crystal, case, theory, remark, energy of segregation from the same kind of site in bulk NiSi to the most stable site (negative if bound) [eV]
substitutional Cl (Si site) at the (101) twin boundary of NiSi in the MnP structure, GB solute coverage = 0.99 atoms nm⁻², r2SCAN, not checked against measurements; a lower structure may exist, -0.63